First-principles data

tetragonal La₂Y₂Sc₃AlO₁₂ (space group No. 81) was studied in PBE (remark: doubtful: it includes the strain energy of another functional's geometry), where its energy of mixing from LaYAl2O6 and LaYSc2O6 in the I-42m structure equals 9.031 meV/atom.